Compound  Case  Functional  Remark  Result
InGaZnO4 (R3m) with Ta on 25% of the In sites (3.1×10²¹ cm⁻³)  crystal with Ga and Zn in separate layers, periodic array of neutral dopants, at the undoped r2SCAN lattice, no spin-orbit coupling  HSE06 on r2SCAN geometries  this method missed its lab check; the Fermi level is uncertain  Fermi level above the valence band edge 4.724 eV; rise of the absorption edge 1.734 eV
one Sc atom on free-standing monolayer 1H-MoSe2 with one Se vacancy in the upper face  -  HSE06+rVV10 on r2SCAN+rVV10 geometries  the same calculation in r2SCAN+rVV10 missed its lab check  binding energy (at its deepest site, against the free atom, positive if bound) 5.26 eV; energy relative to the free atom (at the transition state for passing through) -1.62 eV; energy relative to an adatom on the pristine sheet (at its deepest site) -3.66 eV; energy relative to an adatom on the pristine sheet (at the transition state for passing through) -0.02 eV